According to DFT (r2SCAN), an O atom (bonded to 4 In; 2.98 Å from the defect) at an O vacancy (charge 0; the missing O was bonded to 4 In; nearest metals In at 1.8 Å, In at 2.0 Å, In at 2.4 Å, In at 2.6 Å and In at 3.3 Å) in amorphous In-Ga oxide (In:Ga = 3:1) (remark: not checked against measurements; a learned potential made the glass; it may ionize in a larger cell; with the core hole its sign may differ) has an initial-state O 1s core-level binding energy shift relative to the O average in the defect-free film of -0.21 eV and a change in the atom's initial-state O 1s binding energy on introducing the defect of 0.10 eV.
At the optB88-vdW//rev-vdW-DF2 level, Al(C2H5)3 adsorbed on Al-terminated γ-TiAl(110) precovered with 17.5 Al per nm² (1.37 nm² cell) (remark: the same calculation in rev-vdW-DF2 missed its lab check on clean surfaces; an adsorbed state may be short-lived; it may split as it lands) shows a change in adsorbate binding energy from the clean surface (positive = weakened, negative = strengthened) of -0.03 eV.